DFT results

In the lab, Li2O (Fm-3m) shows a Young's modulus of 140 GPa (ceramic). When Li2O in Fm-3m is calculated with r2SCAN meta-GGA, the modulus of elasticity in tension is 176 GPa.
When GaSe in Pnnm is calculated with vdW-DF-cx, the net magnetization is 0.00 μB/atom.
We ran r2SCAN meta-GGA on LiCaTiTaO6 in P42/n and found that its formation energy ΔEcp relative to the most competing phases is 25 meV atom⁻¹.
We ran DFT (PBEsol) on ScIr2Al in Fm-3m and found that its ΔEf is -0.99 eV atom⁻¹.